Simulation summary

crystal  symmetry  functional  volume [Å³/atom]
Cu15Mg8Ge8NbTe32  I-4  r2SCAN+rVV10  28.4
AlCTb$_3$  #221  r2SCAN  23.6